Simulation summary

At the PET-OMat-S (machine-learned potential) level, tetragonal ordered Ge0.9Si0.1 (I-4m2) shows an incompressibility of 58 GPa. According to rVV10, trigonal ZrSn3Se8 (P-3m1) has an incompressibility of 34 GPa.